Computed values

crystal, symmetry, case, theory, remark, result
an O vacancy near the interface of amorphous Al2O3 on amorphous InGaZn4O7, -, "2.1 Å into the amorphous Al2O3 from interface 2, at a site bonded to 3 Al", HSE, one site in one model; one charge is only metastable; a nearby site is lower; a lower state of another sort isn't counted; not converged with the cell's size; a lower structure may be missing; this method missed its lab check; includes rebonding, ΔQ between the relaxed geometries of charge states +2 and +1 15.1 amu^½ Å
β-trisilicon tetranitride, P6_3/m, "Cr incorporated on the Si sublattice, M_tot = 3 μ_B at q = -1, M_tot = 4 μ_B at q = -2", DD-r2SCAN, -, mass-weighted atomic displacement between the relaxed -1 and -2 charge states 1.23 amu^½ Å; largest atomic displacement between the -1 and -2 charge states 0.13 angstrom
diamond cubic elemental silicon, -, "interstitial Fe atom, M_tot = 3 μ_B at q = +1, M_tot = 2 μ_B at q = 0", HISS, this level is far from its measurements, mass-weighted atomic displacement between the relaxed +1 and 0 charge states 1.09 amu^½ Å; largest atomic displacement between the +1 and 0 charge states 0.11 angstrom
4H-carborundum, -, "interstitial Au atom, total magnetization (μB): 1 for q = +2, 0 for q = +1, metastable minimum for q = +1", DD-r2SCAN, -, mass-weighted atomic displacement between the relaxed +2 and +1 charge states 1.39 amu^½ Å; largest atomic displacement between the +2 and +1 charge states 0.10 angstrom
m-hafnium(IV) oxide, -, "S incorporated on the O sublattice, O site with 3 Hf ligands, mean bond length 2.08 Å, net spin moment 0 μB when the charge is +8 and 1 μB when it is +7", HSE, it has rearranged away from the named sites; the same atoms are lower as another defect; one charge is never the lowest (negative U); an unsure charge correction, mass-weighted atomic displacement between the relaxed +8 and +7 charge states 5.89 amu^½ Å; largest atomic displacement between the +8 and +7 charge states 0.69 angstrom
bixbyite diindium trioxide, Ia-3, "O self-interstitial, total magnetization (μB): 0 for q = +2, 1 for q = +1, metastable minimum for q = +2", r²SCAN, one charge would lose its carrier to a band, mass-weighted atomic displacement between the relaxed +2 and +1 charge states 6.03 amu^½ Å; largest atomic displacement between the +2 and +1 charge states 0.95 angstrom
wurtzite GaN, P63mc, "F on N's site next to a vacancy of Ga, net spin 1 μB at charge 0 and 0 μB at charge -1", r²SCAN, -, mass-weighted atomic displacement between the relaxed 0 and -1 charge states 1.43 amu^½ Å; largest atomic displacement between the 0 and -1 charge states 0.09 angstrom
alpha-aluminum(III) oxide, -, "Ir incorporated on the Al sublattice, M_tot = 1 μ_B at q = -3, M_tot = 0 μ_B at q = -4", DD-r2SCAN, one charge is never the lowest (negative U); an unsure charge correction, mass-weighted atomic displacement between the relaxed -3 and -4 charge states 8.96 amu^½ Å; largest atomic displacement between the -3 and -4 charge states 1.00 angstrom
alpha-quartz SiO2, P3221, "As on O's site, net spin 1 μB at charge +2 and 0 μB at charge +1, in a metastable form at charge +2", DD-r2SCAN, the spin is unsure; a lower electronic state was found; a lower state was found, mass-weighted atomic displacement between the relaxed +2 and +1 charge states 9.66 amu^½ Å; largest atomic displacement between the +2 and +1 charge states 0.70 angstrom
monoclinic indium gallium zinc oxide, P2/m, "Ag incorporated on the Ga sublattice, cation-ordered structure, total magnetic moment 1 μB for q = +1 and 0 μB for q = 0", HSE, -, mass-weighted atomic displacement between the relaxed +1 and 0 charge states 3.67 amu^½ Å; largest atomic displacement between the +1 and 0 charge states 0.22 angstrom
C, Fd-3m, "Ni on C's site, net spin 2 μB at charge 0 and 3 μB at charge -1", HISS, the spin is unsure, mass-weighted atomic displacement between the relaxed 0 and -1 charge states 0.86 amu^½ Å; largest atomic displacement between the 0 and -1 charge states 0.09 angstrom
cubic BAs, F-43m, "vacancy of B, net spin 2 μB at charge -1 and 1 μB at charge -2", DD-r2SCAN, the spin is unsure, mass-weighted atomic displacement between the relaxed -1 and -2 charge states 2.30 amu^½ Å; largest atomic displacement between the -1 and -2 charge states 0.13 angstrom
monoclinic zirconium(IV) oxide, P2_1/c, "Te incorporated on the O sublattice, O site with 3 Zr ligands, mean bond length 2.09 Å, net spin moment 1 μB when the charge is +1 and 0 μB when it is 0", HISS, it has rearranged away from the named sites; one charge is never the lowest (negative U), mass-weighted atomic displacement between the relaxed +1 and 0 charge states 3.58 amu^½ Å; largest atomic displacement between the +1 and 0 charge states 0.23 angstrom
zinc blende SiGe, F-43m, "vacant Ge site paired with an interstitial F atom, alloy with ordered site occupancy, spin-only moment 2 μ_B at charge state -1, 1 μ_B at charge state -2", DD-r2SCAN, the spin is unsure, mass-weighted atomic displacement between the relaxed -1 and -2 charge states 3.35 amu^½ Å; largest atomic displacement between the -1 and -2 charge states 0.37 angstrom